ScIn2BN4 (P3m1, trigonal) / r²SCAN+SOC / reciprocal of the direction-averaged inverse hole effective mass: 0.461 m0
WMoO6 (C2/m, monoclinic) / DFT (PBE) (remark: doubtful: the gap is so narrow that the bands may be inverted) / reciprocal of the direction-averaged inverse hole effective mass: 1.892 m0
ScAlN2 (P4/mmm, tetragonal), +4.5% shear, axes [100] and [001] / DFT (PBEsol) / reciprocal of the direction-averaged inverse hole effective mass: 0.301 m0 / E_strain: 12.67 meV atom⁻¹ / shear stress component: 9.094 GPa
Li2AgBr3 (C2/m, monoclinic) / DFT (PBEsol) (remark: doubtful) / reciprocal of the direction-averaged inverse hole effective mass: 0.950 m0
GaScNAs (P3m1, trigonal) / r2SCAN meta-GGA / reciprocal of the direction-averaged inverse hole effective mass: 0.233 m0
InGa3Al2N6 (Cm) / DFT (PBEsol) / reciprocal of the direction-averaged inverse hole effective mass: 0.592 m0
Nb2O5 (Pmm2), +1% biaxial strain in the (010) plane / DFT (PBEsol) / reciprocal of the direction-averaged inverse hole effective mass: 1.915 m0 / E_strain: 3.349 meV atom⁻¹ / ⟨σ_∥⟩ (tension positive): 4.678 GPa
GeSnO4 (F-43m, cubic) / DFT-LDA (remark: doubtful) / reciprocal of the direction-averaged inverse hole effective mass: 2.265 m0
Sc4GeO8 (C2/m, monoclinic) / DFT (PBEsol) (remark: doubtful) / reciprocal of the direction-averaged inverse hole effective mass: 6.356 m0
h-BN (P63/mmc, hexagonal), +1.8% shear, axes [1-100] and [11-20] / GFN1-xTB (tight binding) (remark: doubtful) / reciprocal of the direction-averaged inverse hole effective mass: 1.251 m0
ScB4N5 (R3m, rhombohedral) / r2SCAN meta-GGA / reciprocal of the direction-averaged inverse hole effective mass: 0.709 m0
Al2AsSb (P3m1, trigonal) / DFT (PBE) / reciprocal of the direction-averaged inverse hole effective mass: 0.229 m0
W2MoTe2SSe3, free-standing 2D crystal, under an in-plane biaxial strain of -0.75% / DFT (PBEsol) / reciprocal of the direction-averaged inverse hole effective mass: 0.536 m0
Sr3Ti2SnO9 (P4/mmm, tetragonal), under uniaxial strain of -2.4% in the [001] direction, other dimensions fixed / DFT (PBEsol) (remark: doubtful) / reciprocal of the direction-averaged inverse hole effective mass: 1.108 m0
LuAlO3 (R32, rhombohedral) / DFT-LDA (remark: doubtful) / reciprocal of the direction-averaged inverse hole effective mass: 1.609 m0
MgZn2Se3 (Imm2, orthorhombic) / DFT (PBEsol) / reciprocal of the direction-averaged inverse hole effective mass: 0.302 m0
galena (PbS) (Fm-3m, cubic), external pressure of 1 GPa / AM05 / reciprocal of the direction-averaged inverse hole effective mass: 0.116 m0 [experiment: PbS (Fm-3m) at ambient pressure: hole mass 0.1 m_e]
Pb2HgS3 (P3m1, trigonal) / DFT (PBEsol) / reciprocal of the direction-averaged inverse hole effective mass: 0.801 m0
CsKAgInCl6 (P4/nmm, tetragonal) / DFT (PBEsol) (remark: doubtful) / reciprocal of the direction-averaged inverse hole effective mass: 0.646 m0
SnS2 (Fd-3m, cubic), +1.6% [111] uniaxial strain / DFT (PBEsol) / reciprocal of the direction-averaged inverse hole effective mass: 0.818 m0 / E_strain: 1.406 meV atom⁻¹ / uniaxial stress (tension positive): 1.278 GPa
Pb2HfTiS6 (Pmm2, orthorhombic), external pressure of 4 GPa / DFT (PBE) / reciprocal of the direction-averaged inverse hole effective mass: 0.642 m0
ScTaO4 (P21, monoclinic) / DFT (PBE) (remark: doubtful) / reciprocal of the direction-averaged inverse hole effective mass: 2.844 m0
KCuZrS3 (Cmcm, orthorhombic), (100) biaxial strain, ε = +2% / DFT-LDA / reciprocal of the direction-averaged inverse hole effective mass: 0.443 m0 / E_strain: 6.145 meV atom⁻¹ / ⟨σ_∥⟩ (tension positive): 2.386 GPa
LaH2F (P6/mmm, hexagonal) / WC (remark: doubtful) / reciprocal of the direction-averaged inverse hole effective mass: 0.361 m0
SrPbSe2 (R-3m, rhombohedral) / DFT-LDA / reciprocal of the direction-averaged inverse hole effective mass: 0.283 m0 / shear modulus (VRH average): 29.74 GPa / Hill Young's modulus E_H: 75.35 GPa / elastic modulus C11: 90.12 GPa / elastic modulus C12: 27.21 GPa
WCr3O12 (Pm, monoclinic) / r²SCAN+rVV10 / reciprocal of the direction-averaged inverse hole effective mass: 2.307 m0
Ge4SSeTe2 (Pm, monoclinic) / SCAN (remark: doubtful: the gap is so narrow that the bands may be inverted) / reciprocal of the direction-averaged inverse hole effective mass: 0.161 m0
Sr2Hf2O5Te (I422, tetragonal), external pressure of 6 GPa / r2SCAN meta-GGA / reciprocal of the direction-averaged inverse hole effective mass: 0.363 m0
Sr2BiTaO6 (Pmm2, orthorhombic), external pressure of 2 GPa / r2SCAN meta-GGA (remark: doubtful) / reciprocal of the direction-averaged inverse hole effective mass: 1.128 m0
Ga6Se5S (Cm, monoclinic) / r²SCAN+D4 / reciprocal of the direction-averaged inverse hole effective mass: 0.338 m0
Hf3SnO8 (Pmm2, orthorhombic), under uniaxial strain of +2% in the [100] direction, other dimensions fixed / DFT (PBEsol) (remark: doubtful) / reciprocal of the direction-averaged inverse hole effective mass: 1.899 m0
La2Y3LuO9 (Cm, monoclinic), (100) biaxial strain, ε = -2% / DFT (PBE) (remark: doubtful) / reciprocal of the direction-averaged inverse hole effective mass: 5.047 m0